HSE06 on r²SCAN geometries predicts that an O atom (bonded to 4 In at 2.20 to 2.23 Å) in a-In–Ga–Zn–O with cation ratio In:Ga:Zn = 3:2:1 (no defects, quench #8) (remark: such values missed their lab check; a learned potential made the glass) has a C_Q (e²qQ/h) of ¹⁷O of -2.09 MHz.
RPBE//r²SCAN+rVV10 gives initially unpassivated silicon (111), 2×2 adatom model with rest atoms, after adsorbing 3.9 bromine atoms per nm² (lateral cell area of 1.53 nm²) (remark: r2SCAN+rVV10 missed its lab check on level shifts) a shift of the vacuum level from the unmodified surface, relative to the potential deep in the slab of 0.41 eV.
r²SCAN+rVV10 gives the reaction BCl3(g) → BCl2* + Cl* (dissociative adsorption) at two bonded surface atoms (bare Ge and bare Ge) on hydrogen-passivated germanium (110) surface outside the reaction site (1.36 nm² slab cell) a formed B-Ge bond length in the final state (FS) of 2.07 Å and a formed Cl-Ge bond length in the final state (FS) of 2.21 Å.
HSE06 on r²SCAN+rVV10 geometries predicts that NaCl-type Al₀.₆₇Sc₀.₃₃N with 8.33% Zn and 8.33% Si substitution on the cation sublattice (stress-free, Al₂₄Sc₁₆Si₄Zn₄N₄₈ SQS supercell, one configuration) (remark: the same calculation in r2SCAN+rVV10 missed its lab check) has an energy referenced to the wurtzite polymorph of 195.1 meV per formula unit.
B3LYP-D4/C-PCM gives the second transition state in the aqueous cleavage of the Si-O bond of Si(CF3)(OH)2-OSiH3 (a cluster model of a low-k film or a silane's monolayer) by acid hydrolysis with H3O⁺ (3 further explicit waters, etchant at 1 mol/L, associative path; at this point: H transfer) a Si–O distance to the leaving group of 1.809 Å and a magnitude of the imaginary frequency ν‡ of 522 1/cm.
r²SCAN+rVV10 predicts that the reaction Si-O + HCl → Si-Cl + H-O of one molecule with one Si-O bond in Hf₂Si₂O₅N₂ with an amorphous structure (for one 1.61 Å Si–O bond selected for low transition-state energy, attacked Si coordinated by 3 O and 1 N, leaving O by 2 Si, Si–O–Si angle 176°) (remark: barely checked against measurements; a learned potential made the glass; probably about 0.2 eV too low, to judge by coupled cluster on molecules; the search is unsure in glasses with a metal; includes the molecule's move from another atom, where it may react more easily; the attacked bond doesn't fully break; a higher saddle may lie on the way) has an activation energy E_a from the lowest-energy pre-reaction state at the bond of 0.78 eV.
hybrid DFT (HSE06) predicts that the (Si_Ga–N_P) defect complex in zinc-blende gallium monophosphide (lowest formation energy configuration for each q) (remark: the pair may not be bound; not checked against measurements) has a change in defect formation energy at -1.5% volumetric strain under hydrostatic deformation, charge state +1, Fermi level at the VBM of -218 meV, a change in defect formation energy at +1.5% volumetric strain under hydrostatic deformation, charge state +1, Fermi level at the VBM of 210 meV, a formation energy relative to the unstrained crystal at -2% biaxial strain in the (001) plane, most stable orientation, defect charge +1, Fermi energy at the valence band edge of -261 meV, a formation energy relative to the unstrained crystal at +2% biaxial strain in the (001) plane, most stable orientation, defect charge +1, Fermi energy at the valence band edge of 447 meV, a strain-induced shift in formation energy for the lowest-energy defect orientation, uniaxial stress along [110], -1% strain, q = +1, E_F = E_VBM of -27 meV and a strain-induced shift in formation energy for the lowest-energy defect orientation, uniaxial stress along [110], +1% strain, q = +1, E_F = E_VBM of 105 meV.
DFT (r2SCAN) gives cubic Nb (columbium) [Im-3m] (pure shear stress on the (112) plane in the [11-1] direction) a separation of the neighboring niobium atoms pulled apart most when sheared to 0% strain of 2.861 Å, a separation of the neighboring niobium atoms pulled apart most when sheared to 1.4% strain of 2.888 Å and a separation of the neighboring niobium atoms pulled apart most when sheared to 3.5% strain of 2.926 Å.
r²SCAN+rVV10 gives one NH3 molecule in TiSi₂O₆ with an amorphous structure (at one cell's bottleneck, in a ring of 1 Ti, 7 Si and 8 O atoms, centred 1.71 Å from the nearest atom of the undisturbed glass, closest contact H to O 1.98 Å) (remark: a learned potential made the glass; a lower path may be missing) a hopping distance for the barrier crossing of 4.1 Å, a largest net host-atom displacement for the hop across the barrier of 1.2 Å, an activation energy for that single hop out of the shallower well (coarser computational settings) of 0.65 eV and a ΔE‡ for that one hop from the deeper to the shallower site (coarser settings) of 1.64 eV.
DFT (r2SCAN) gives the (V_Hf–W_Hf) defect complex in monoclinic hafnium(IV) oxide (total spin moment of 0 μB in the 0 charge state and 1 μB in the -1 charge state) (remark: one charge is never the lowest (negative U); the host also self-traps holes; such energies were too low in their lab check) a vertical photoionization energy for hole emission from charge state 0 of 3.89 eV.
r²SCAN+rVV10 gives an unsupported (100) nanosheet comprising 6 cationic layers of antipolar Pbca-ZrO₂ (indexed with a = 10.1 Å, b = 5.3 Å, c = 5.1 Å, clean slab biaxially strained by -1.5%) (remark: not checked against measurements; it may have no barrier to the lower form; only metastable) a surface stress along the 5.01 Å cell edge (tensile positive) of -1.59 N/m, a surface stress in the in-plane direction orthogonal to the 5.01 Å edge of the surface cell (positive values tensile) of 1.49 N/m and an abs. shear surface stress (along the 5.01 Å cell axis) of 0.01 N/m.
LAK on r²SCAN geometries predicts that Zn2SnO4 (P4122) with Mo on 12.5% of the Zn sites (3.1×10²¹ cm⁻³) (periodic array of neutral dopants, site beside 6 O, at the undoped r2SCAN lattice, no spin-orbit coupling) (remark: not checked against measurements; the valence band edge is ill-defined) has a calculated mean energy of the majority-spin in-gap impurity band above the valence band maximum of 1.68 eV, a calculated low-energy edge of the spin-majority impurity band (IB) in the forbidden gap, measured from the VB top of 1.29 eV, a calculated top of the majority-spin in-gap impurity band relative to the VBM of 1.89 eV, an in-gap impurity band filling (majority spin) of 100 %, a percentage molybdenum character of the dopant-induced in-gap band in the majority spin channel of 78 % and a degree of localisation of the majority-spin in-gap impurity band on the atoms neighbouring Mo of 14 %.
PW6B95-D3(BJ)//ωB97X-D3(BJ) predicts that an intermediate of the gas-phase ligand exchange Ta((CH3)3CN)(N(CH3)2)3 + SiH2Cl2 → TaH((CH3)3CN)(N(CH3)2)2 + SiHCl2N(CH3)2 (singlet state, off-pathway, with both old and new bonds present) (remark: not checked against measurements) has a ΔH_298 with respect to the isolated reactants of -40.8 kJ/mol.
DFT (PBEsol) gives Pd 4-atom cluster supported on TiN(111) with a complete O layer occupying the next layer of N sites (unreacted adsorbed state) (remark: the same calculation in r2SCAN+rVV10 missed its lab check; an idealized termination) an E(heaped or upright) − E(flat-lying) of -1.06 eV.
rev-vdW-DF2//r²SCAN+rVV10 predicts that the ligand transfer F* + SiCl4 → Cl* + SiFCl3, which hands Cl to a top Sc atom (originally bonded to 5 F) on (100) ScF₃ at the fivefold site (lateral cell area of 1.62 nm²) (remark: r2SCAN+rVV10 missed its lab check on barriers) has an activation energy from the adsorbed state of 0.35 eV, a saddle-point energy relative to the separated reactants of -0.17 eV and a reverse activation energy from the adsorbed products of 0.40 eV.
binary-encounter-Bethe (BEB) theory on G0W0 levels//ωB97X-D3(BJ) predicts that gaseous WCl2(NH2) (name: amidodichlorotungsten) (remark: not checked against measurements) has a 8 eV total electron ionisation (EI) cross-section of 0.00583 Å², a 10 eV total electron ionisation (EI) cross-section of 0.389 Å², a 12 eV total electron ionisation (EI) cross-section of 1.03 Å², a 15 eV total electron ionisation (EI) cross-section of 3.35 Å², a 20 eV total electron ionisation (EI) cross-section of 7.10 Å² and a 30 eV total electron ionisation (EI) cross-section of 11.8 Å².
PBEsol on HSE06 geometries gives P on In's site (charge +2; 0.4 Å into the InP from the interface; nearest its centre are P at 0.0 Å, O at 1.5 Å and O at 1.5 Å) in a stack of In-terminated InP(001)/Al₂O₃ heterostructure (remark: atoms' shifts narrowly missed their lab check; one small model of the interface; includes a wider rearrangement of the stack; atoms move off their sites) a defect-induced initial-state ΔE_B(Al 2p) for one atom at a distance of 3.1 Å from the defect center of 0.91 eV, a defect-induced initial-state ΔE_B(O 1s) for one atom at a distance of 3.1 Å from the defect center of 0.72 eV, a defect-induced initial-state ΔE_B(O 1s) for one atom at a distance of 3.4 Å from the defect center of 0.89 eV, a defect-induced initial-state ΔE_B(In 3d) for one atom at a distance of 3.5 Å from the defect center of 0.54 eV, a defect-induced initial-state ΔE_B(In 3d) for one atom at a distance of 3.6 Å from the defect center of 0.42 eV and a defect-induced initial-state ΔE_B(P 2p) for one atom at a distance of 3.8 Å from the defect center of 0.23 eV.
DFT (r2SCAN) gives an O vacancy near the nitrided SiO₂/4H-SiC interface (polar faces) (interface 2: nitrided SiO₂/4H-SiC(000-1), C face, depth into amorphous SiO₂: 5.4 Å, site coordination: 2 Si) (remark: one site in one model; the carrier is trapped on other atoms nearby; its rebonding leaves an atom further out short of a bond; not converged with the cell's size; the same calculation in HSE06 missed its lab check) an effective Hubbard correlation energy U of the defect at charge +1 of 1.23 eV.
r²SCAN with half a core hole gives an O atom (neighbours In at 2.14 Å (which has 6 O), In at 2.20 Å (6 O), In at 2.20 Å (5 O), In at 2.24 Å (6 O)) in amorphous In-Ga-Zn oxide (In:Ga:Zn = 3:1:1) (defect-free, quenched sample 6, 1 eV broadening, energy scale calibrated to ZnO's measured peak) (remark: not checked against measurements; a learned potential made the glass) an O K-edge σ_abs at peak 1 of 2 of 1.50 Mb and a σ_peak (O K-edge, 2nd of 2 peaks) of 1.20 Mb.
DFT (r2SCAN) gives an O atom (bonded to 4 In at 2.02 to 2.33 Å) in glassy In₂O₃ (no defects, quench #5) (remark: such values missed their lab check; a learned potential made the glass; the sign means little, as η is near 1) a C_Q (e²qQ/h) of ¹⁷O of -1.85 MHz and a η_Q of 0.95.
DFT (r2SCAN) predicts that Ag-decorated Σ11 (113)[1-10] STGB of FCC Rh (on Rh sites, solute coverage 2.78 atoms/nm²) has a nearest-neighbour Ag–Rh spacing (minimum) of 2.73 Å, a Bader charge of the Ag solute of 0.06 e and a grain boundary expansion relative to the clean boundary, measured along the boundary normal of 0.06 Å.
DFT (r2SCAN) gives a Zn atom (bonded to 4 O at 1.91 to 2.04 Å) in a-In–Ga–Zn–O with cation ratio In:Ga:Zn = 5:1:6 (no defects, quench #5) (remark: such values missed their lab check; a learned potential made the glass) a ⁶⁷Zn quadrupole coupling C_Q (eQV_zz/h) of 16.7 MHz and a η_Q of 0.39.
LAK on r²SCAN geometries predicts that an In atom (with a share of the trapped electrons; neighbours O at 2.12, 2.12, 2.16 and 2.50 Å; nearest metal Zn at 2.69 Å; 1.7 Å from the defect) at an O vacancy with one H 2.5 Å away (charge -1; as H on metal; the missing O was bonded to 2 In and 2 Zn; the metals nearest to the vacant site are In at 1.7 Å, Zn at 1.8 Å, In at 2.1 Å, Zn at 2.3 Å and Ga at 3.4 Å) in amorphous InGaZnO₄ with a low mass density of 5.24 g cm⁻³ (remark: such values missed their lab check, which had only other elements; a learned potential made the glass; it may ionize in a larger cell; metals trap two of the electrons, and in HSE06 such forms are almost never as stable as charge +1) has a QCC C_Q for In-115 of -326 MHz and a η_Q of 0.51.
DFT (r2SCAN) predicts that an extra Zn atom in amorphous WO3 (Fermi level at mid-gap) (remark: not checked against measurements; a learned potential made the glass) has a lowest-energy charge state of 2 e.